Calculated properties

platinum gold oxide (PtAu2O5) [P-1] / r2SCAN / density: 11.08 g/cm³ / energy above competing phases: 90 meV/atom / cohesive energy: 3.58 eV/atom
calcium cobalt nitride (CaCoN) [P4_2/mmc] / PBEsol / density: 4.38 g/cm³ / energy above competing phases: -56 meV/atom / states at Fermi level: 0.27 per eV per atom
potassium magnesium niobium telluride (K2MgNbTe4) [I-42m] / r2SCAN / density: 4.23 g/cm³ / cohesive energy: 3.23 eV/atom / states at Fermi level: 0.352 per eV per atom
CdAl2GeAs4 [I-42m] / r2SCAN+rVV10 / density: 4.72 g/cm³ / energy above competing phases: 8 meV/atom / cohesive energy: 3.50 eV/atom
MgPtSn2 [C2] / r2SCAN / density: 8.57 g/cm³ / energy above competing phases: 126 meV/atom / cohesive energy: 3.90 eV/atom / states at Fermi level: 0.35 per eV per atom
Mn3Al2 intermetallic [R3] / r2SCAN / density: 4.99 g/cm³ / energy above competing phases: 117 meV/atom / cohesive energy: 3.52 eV/atom / states at Fermi level: 0.53 per eV per atom
Ag2HfSiO5 [Pna21] / r2SCAN / density: 6.96 g/cm³ / energy above competing phases: 51 meV/atom / cohesive energy: 5.74 eV/atom
manganese silicide (Mn2Si) [Fm-3m] / r2SCAN / density: 4.63 g/cm³ / energy above competing phases: 214 meV/atom / cohesive energy: 3.84 eV/atom; vs measured: Mn2Si (phase not stated): density = 6.2 g/cm³ (288 K)